Calculated properties

Ba2O5Sc2 (space group P4/mmm, no. 123)
functional: PET-OMat-S (machine-learned potential)
volume: 16.1 Å³ per atom

Hf2TiCrN4 (space group Imma), Imma order with 62% unlike pairs
functional: SOGGA11
remark: doubtful: it includes the strain energy of another functional's geometry
formation energy: -1.46 eV per atom

tetragonal strontium stannate (space group I4/mcm, no. 140), -3.6% [110] uniaxial strain
functional: AM05
remark: doubtful
hole mass (harmonic mean over directions): 1.435 m_e

In2N5Sc3 (space group Immm, no. 71), -1.5% equibiaxial strain in (100)
functional: PBEsol
remark: without LO-TO splitting
highest zone-center phonon: 604 cm⁻¹

Ag3Cd (space group Pm-3m, no. 221), constrained to the Ag3In lattice
functional: optPBE-vdW
remark: doubtful
mean Fermi velocity: 12.26 10⁵ m/s

Al2Cu2SSe3 (space group P1, no. 1)
functional: r2SCAN
electron effective mass: 0.18 electron masses

monoclinic tungsten trioxide (space group P21/c, no. 14), under +4.5% shear between [010] and [001]
functional: GW (G0W0 from r2SCAN)
calculated band gap: 2.69 eV
experiment: WO3 (P21/c): band gap 2.6 eV (n-type)

Au2Se (space group Pn-3m, no. 224)
functional: HSE06
calculated smallest direct gap: 2.737 eV
hole mass (harmonic mean over directions): 0.692 m_e
shear modulus (Hill average): 4.79 GPa
Young's modulus (Hill average): 13.99 GPa
elastic constant C11: 63.72 GPa
elastic constant C12: 56.83 GPa

BiHRbY (space group R3m, no. 160), constrained to the RbInBiH lattice
functional: r2SCAN
remark: doubtful
hole mass (harmonic mean over directions): 1.626 m_e

AlNb2Ru4Ti (space group R3m, no. 160), R3m-type order, 25% pairs of dissimilar atoms
functional: PBEsol
density of states within about 0.4 eV of the Fermi level: 0.578 states/eV per atom
highest zone-centre vibration of the computed cell: 315.9 cm⁻¹
energy relative to the R-3m order with 100% unlike pairs: 9.347 meV/atom

AgAu (space group I41/amd, no. 141), starting space group Fddd
functional: WC
density of states within about 0.2 eV of the Fermi level: 0.261 states/eV per atom
mean Fermi velocity: 12.20 10⁵ m/s
energy relative to the I41/amd structure: 0.000 meV/atom

BrSbTe (space group P3m1, no. 156), constrained to the SbSeBr lattice
functional: HSE06+D3
calculated smallest direct gap: 1.303 eV
median energy of the optical transitions: 3.909 eV